Computed values

formula; symmetry; theory; result
tetragonal Cu2AgSbS4; I-42m, tetragonal; r²SCAN+rVV10; "ρ_calc 4.90 g cm⁻³; signed distance to the hull of all other phases (positive above) 27 meV per atom; cohesive energy Ec 3.57 eV per atom"
hexagonal MnNiS2; P6_3mc, hexagonal; r²SCAN+rVV10; net spin moment 0.8 μB/atom